La-substituted Pbca Hf0.5Zr0.5O2 (antipolar orthorhombic), La/(all cations) = 6.25%, compensating O vacancy site fraction = 1.56%, ε_xx = ε_yy = +2% referred to the polar phase's (001) plane, this phase's own lowest-energy orientation, one SQS realization, Hf15Zr15La2O63 / r²SCAN+rVV10 / effective coordination number of O 3.3 / mean interatomic distance from O to its bonded neighbors 2.156 Å
unsupported (11-20) slab of corundum-type α-Al2O3 (space group R-3c) containing 6 cation layers, reference cell for hkl: 4.8 × 4.8 × 13.0 Å, adsorbate loading per face: 4 HF per 36 Å² / r²SCAN+rVV10 (remark: not checked against measurements) / effective CN in cation plane 1, numbered from the surface inward and averaged over both faces 5.6 / effective CN in cation plane 2, numbered from the surface inward and averaged over both faces 5.8 / effective CN in cation plane 3, numbered from the surface inward and averaged over both faces 5.8
ordered Hf0.5Zr0.5O2 in P-1, No. 2, interstitial fluorine atom, ordered alloy / DD-RSH-CAM (remark: the guest may have taken a host atom's site) / distance between F and its nearest neighbor Hf in the +1 charge state 2.15 Å
aqueous half-reaction [Cu(C3H4N2)(H2O)4]²⁺ + e⁻ ⇌ [Cu(C3H4N2)(H2O)2]⁺ + 2 H2O, ligand, in any protonation state: imidazole / r²SCAN-D4/SMD//B3LYP-D4 with no outer waters and a literature proton hydration energy (remark: the same calculation in ωB97M-V/SMD missed its lab check; the method's mean absolute error on like measurements is 0.26 V) / standard potential E° vs. SHE 0.48 V
Si(111) with one H on each top Si atom, etch step (*Si)3SiH + H2(g) → (*Si)2SiH2 + *SiH (H2 breaking the Si-Si back bond), periodic surface cell, 1.15 nm² in area / transition-state theory on rev-vdW-DF2//r²SCAN+rVV10 (remark: r2SCAN+rVV10 missed its lab check on barriers) / log10 of the rate in s⁻¹ at which a free site reacts over the barrier with the gas at 1 Torr, 25 °C -41.3 / log10 of the rate in s⁻¹ at which a free site reacts over the barrier with the gas at 1 Torr, 250 °C -21.7 / log10 of the rate in s⁻¹ at which a free site reacts over the barrier with the gas at 1 Torr, 600 °C -11.3
bare Ru(0001) vs. methylated a-SiO2 as a SiOCH model (2.8 nm⁻² Si-CH3, 1.4 nm⁻² OH), initial uptake of bis(ethylcyclopentadienyl)ruthenium after the inhibitor benzenethiol (100 Pa; a layer with a one-molecule gap in each cell wherever it stays), 10 Pa precursor partial pressure / transition-state theory on rev-vdW-DF2//r²SCAN+rVV10 (no better than guessing on published processes) (remark: this method missed its lab check on sticking probabilities; first steps on ideal surfaces, not a film's selectivity; one patch of a glass that a learned potential made; the slab may have a lower form; this approach missed its lab check on selectivity; uptake on Ru(0001) may be too high; uptake on SiOCH may be too high) / log10 of the relative uptake rate on Ru(0001) versus SiOCH at 350 °C 13.1
amorphous InGaZnO4 generated with a cooling rate of 3 K/ps, Ga atom (bonded to 5 O; 3.00 Å from the defect) at an O vacancy holding two H (charge 0; as two H on metals; the missing O was bonded to 3 In and 1 Zn; nearest metals Zn at 1.9 Å, In at 2.2 Å, In at 2.2 Å, In at 2.3 Å and Ga at 3.1 Å) / HSE06 on r²SCAN geometries (remark: such values missed their lab check; a learned potential made the glass) / quadrupole interaction constant C_Q of the ⁷¹Ga nucleus -18.1 MHz
aqueous-phase reaction in which H2O2 oxidizes the Si-H bond of a Si(GeH3)3-H cluster used to model SiGe, alternative to the lowest reaction path found, via single-step oxidation, 3 extra explicit waters, c(etchant) = 1 mol/L / ωB97M-V/C-PCM//B3LYP-D4 (remark: this method missed its lab check; probably too high, as this functional overestimates saddles with a long O-O bond) / Gibbs free energy of activation ΔG‡ at 25 °C for the greatest climb from the reactants or any previously reached minimum 184.9 kJ/mol
a free-standing (001) film of 4 cation layers cut from polar orthorhombic (Pca21) HfO2, polar axis c, with 1 × (OH⁻ added on the positive face and H⁺ added on the negative face) per 26 Å² cell / r²SCAN+rVV10 (remark: not checked against measurements) / film-center polar displacement along the bulk polar direction divided by the bulk polar displacement 112 % / magnitude of the in-plane relative cation–anion displacement in the middle of the slab 0.027 Å / surface-normal component of the polar displacement at mid-thickness (cations vs. anions, toward the positive face) 0.322 Å
non-polar orthorhombic (Pbcn) HfO2 with Mg on 3.12% of the cation sites and compensating vacancies on 1.56% of the O sites, stress-free, one quasi-random Hf31MgO63 cell / r²SCAN+rVV10 / average QTAIM atomic charge of Mg 1.76 e / average QTAIM atomic charge of Hf 2.73 e / average QTAIM atomic charge of O -1.37 e
α-calcium fluoride, interstitial tungsten atom / DFT-r2SCAN / Q_Bader(W), q = +4 2.61 e / Q_Bader(W), q = +3 2.09 e / Q_Bader(W), q = +2 1.57 e / Q_Bader(W), q = +1 1.06 e / Q_Bader(W), q = 0 0.47 e
gas-phase dissociative electron attachment e⁻ + SnMe2Br2 → SnMe2Br⁻ + Br / r²SCAN-D4//ωB97X-D3(BJ) (remark: not checked against measurements) / minimum energy thermochemically required for the reaction at 0 K 1.17 eV
cubic Y2O3 in Ia-3, Ti on Y's site, charge +1, on the Y site with 6 O at 2.28 Å, atom: Y with 6 O at 2.24 to 2.37 Å, 3.5 Å from the defect / DFT-r2SCAN / ground-state Bader charge of Y 2.20 e / change in Y Bader charge relative to the perfect crystal 0.00 e
Ta at the Mo(110)/Si-terminated 3C-SiC(111) coincidence interface, areal solute density 1/0.84 nm⁻², commensurate 6:5 surface cells, θ = 19.5°, ε(SiC) = 2.3%, 0.2% / DFT-r2SCAN (remark: not checked against measurements; an idealized interface, with no sites tried inside the SiC) / free-surface segregation energy of a substitutional solute in molybdenum, segregated to the Mo fracture surface (negative if bound) 0.02 eV
rearranged OH-bearing amorphous Ta2O5 surface at an adsorbed HF coverage of 0.8 nm⁻², periodic surface cell, 1.27 nm² in area / HSE06//r²SCAN+rVV10 (remark: one patch of a glass that a learned potential made) / vacuum-referenced VBM of the slab's upper half -8.04 eV / lowest unoccupied state in the upper half of the slab, referenced to the vacuum level -3.10 eV
reaction cyclo[CH(SiCl2)CHCHCHCH]* → (Cp)* + SiCl2* on Sc/Si-terminated ScSi(010) (axes c < a < b) / rev-vdW-DF2 (remark: this method missed its lab check; the program warned about an electronic state; the saddle is mainly another motion than the bond's breaking; further bonds break past the saddle) / barrier height from the adsorbed reactant to the transition state 0.37 eV
reaction Ru(Me-amd)2(CO)2* + O* → Ru(Me-amd)2(CO)* + CO2* on Ru(10-11), Me-amd: N,N'-dimethylacetamidinate / optB88-vdW//rev-vdW-DF2 (remark: the same calculation in rev-vdW-DF2 missed its lab check; only an estimate, as no saddle converged) / barrier height from the separately adsorbed reactants 1.61 eV
Σ19 (32-50) twin boundary in WC-type WC / DFT-PBEsol (remark: not checked against measurements) / separation work 4.82 J/m2
bare W(110), one impact of a neutral 5 eV F atom, incident along the normal, aimed at a point 0.1 Å from the highest W atom, on a line that passes 0.10 Å from W at the top and 1.48 Å from W 2.1 Å below the top, slab at 0 K, depths below the host's highest atom, negative above it / r²SCAN molecular dynamics (remark: one trajectory, not a mean) / distance from the impinging particle to its closest neighbor after 41.4 fs of simulation time 3.09 Å
Al-doped rutile TiO2 with 2 Al replacing Ti and 2 interstitial Li per 8 formula units, most stable configuration found, fully relaxed cell, C2 symmetry, parent rutile axes a ≤ b, monodomain response at 0 K and fixed strain / r²SCAN+rVV10 with PBEsol's Born charges and ε∞ (remark: this method missed its lab check; undoped rutile TiO2 comes out much too soft) / ε_r along c between E = −1 and +1 MV/cm 53.5 / dielectric polarization induced by a c-axis bias of 1 MV/cm of the stiffer polarity 4.61 μC/cm² / stored energy density at 1 MV/cm along c (stiffer field polarity) 2.30 J/cm³ / P_ind (1 MV/cm, c axis, softer polarity) 4.69 μC/cm² / capacitive energy density at a c-axis field of 1 MV/cm (dielectrically softer polarity) 2.33 J/cm³
the gas-phase dissociative electron attachment e⁻ + WMe5 → WMe4 + CH3⁻ / B2GP-PLYP-D3(BJ)//ωB97X-D3(BJ) (remark: not checked against measurements) / minimum energy thermochemically required for the reaction at 0 K 1.82 eV
(101) surface of α-cristobalite SiO2 with 4.9 Q³ silanols/nm², band of the C-C stretch of CH2 bonded to C and Si (mixed with the rock of CH3 bonded to C; C-C stretch of CH3 bonded to C; the lower in wavenumber of 2 such; one mode per cell) at the reacting site after the step O-H* + Si(nPr)(OMe)3 → O-Si(nPr)(OMe)2* + MeOH, computational cell 1.6 nm² in area / DFT-PBEsol (remark: the product may have lower forms) / mean internuclear distance r of the bonds taking part in the stretch 1.533 Å
aluminum-doped silicon (Fd-3m) with a substitutional dopant concentration of 2.3×10²⁰ cm⁻³ (0.463 at.%), non-SOC calculation, ordered array of neutral impurities, host at its undoped r2SCAN lattice constants / LAK on r²SCAN geometries (remark: the same calculation in HSE06 missed its lab check) / free-hole optical mass m_opt 0.367 m_e / unscreened plasma frequency 0.929 eV
the gas-phase dissociative ionization e⁻ + ZnCl2(CO) → ZnCl2⁺ + CO + 2 e⁻ / PBE0-D3(BJ)//ωB97X-D3(BJ) (remark: not checked against measurements) / minimum energy thermochemically required for the reaction at 0 K 11.62 eV